1. NH-decorated O vacancy near the interface of monoclinic HfO2(001) on an amorphous SiO2 layer, 0.7 Å into the monoclinic HfO2 from interface 1: r2SCAN (remark: one site in one model; a metastable level in HSE06; the same calculation in HSE06 missed its lab check) ε(+2/+1) − E_VBM (monoclinic HfO2) 1.33 eV, ε(+1/0) − E_VBM (monoclinic HfO2) 1.41 eV, ε(0/-1) − E_VBM (monoclinic HfO2) 4.21 eV